DFT results

With DFT (r2SCAN), we obtain for the (101) surface plane of α-As3V5 (top layer V, then As) a surface energy σ of 1.05 J/m².